Computed values

We ran r2SCAN on In impurity at the bcc-Mo Σ11(113)[1-10] STGB (substituting on the most compressed Mo site, one solute atom per 0.99 nm²) (remark: this method missed its lab check) and found that its segregation energy from a substitutional site in bulk Mo (negative if bound) is -0.11 eV.